First-principles data

Hf1 O9 Pb3 Ti1 Zr1 (P3m1) by PBE (remark: doubtful: it includes the strain energy of another functional's geometry) => formation energy -2.4 eV per atom
α-Ga2O3 (R-3c), (0001) surface, 11.2 Å film by HSE06@PBE => theoretical minimum direct band gap 4.563 eV [lab value: bulk Ga2O3 (α (corundum), R-3c): smallest direct gap = 5.3 eV]
In5 P3 Sb2 (Imm2) by PBEsol => B<sub>0</sub> 55 GPa
Mo1 S1 Se1 (C2/m) by PBE+D3(BJ) (remark: doubtful) => effective mass of electrons 0.56 m_0
In3Ga3AlBN8 (Cm) by PBE (remark: doubtful: the cell and its end members may not have kept one structure) => formation energy referenced to the Cm phases of In<sub>3</sub>Ga<sub>3</sub>Al<sub>2</sub>N<sub>8</sub> and In<sub>3</sub>Ga<sub>3</sub>B<sub>2</sub>N<sub>8</sub> 40.69 meV per atom
NiPS3 (C2/m), sheet, 2 layers by PBE+D3(BJ) (remark: not the ground state) => work function 5.2 eV
Mg3Ni20B6 (Fm-3m), Pt substituting for Ni (14-fold site), 1 in 20 by r2SCAN (remark: doubtful: it includes the strain energy of another functional's geometry) => ΔE<sub>sub</sub> -0.3 eV
HfZr<sub>2</sub>N<sub>3</sub> (hafnium zirconium nitride) (P-3m1), (10-10) surface plane, slab thickness = 5.6 Å by PBEsol => average distance from each atom to its closest neighbor 2.072 Å, slab thickness between the outermost nuclei 4.231 Å, smallest interatomic separation 2.024 Å
La2Pd5Au5 (P-3m1), Y substituting for La, 1 in 6 by PET-OMat-S (machine-learned potential) => ΔE<sub>sub</sub> 0.3 eV
khatyrkite (Al<sub>2</sub>Cu), (101) surface plane, slab thickness = 11.3 Å by PBE => density of states within about 0.2 eV of the Fermi energy 0.379 states/eV per atom
Cd1 S4 Te1 Zn4 (R3m) by PBE => lattice parameter a 4.021 Å, cell length c 49.55 Å, mass density 4.523 g/cc, average distance from each atom to its closest neighbor 2.407 Å, smallest interatomic separation 2.332 Å
TaNbN<sub>2</sub> (tantalum niobium nitride) (P-6m2), neutral niobium monovacancy (V<sub>Nb</sub>), supercell size: 36 atoms, reference: pure elements by LDA => E<sub>f</sub> 4.0 eV
monoclinic HfO<sub>2</sub>, (001) surface plane, slab thickness = 5.3 Å by HSE06 (remark: doubtful: a label or description may not fit the structure that was computed) => ionisation energy 8.2 eV
A15 V<sub>3</sub>Si (Pm-3n), hafnium replacing vanadium (Hf<sub>V</sub>), sublattice concentration 1/24 by PET-MAD-S 1.6 (machine-learned potential) => ΔE<sub>sub</sub> 1.0 eV
orthorhombic Mo<sub>2</sub>C, (010) surface plane, slab thickness = 12.1 Å by BLYP (remark: doubtful: it includes the strain energy of another functional's geometry) => surface energy σ 2.4 J m⁻²
In2 P1 Sb1 (R-3m) by PBE => V/N 25 Å³/atom